Calculated properties

Formula	Case	Functional	Remark	Harmonic vibrational wavenumber ν̃ [cm⁻¹]
α-cristobalite SiO2(101) with 4.9 single silanols per nm²	gain peak (mostly the rock of CH3 bonded to C) in the infrared difference spectrum (after less before, reacting groups only, field normal to the surface, 20 cm-1 line width) of the step O-H* + Hf(OiPr)4 → O-Hf(OiPr)3* + iPrOH, 1.6 nm² cell	r2SCAN+rVV10	such values missed their lab check in r2SCAN+rVV10; the product may have lower forms	1180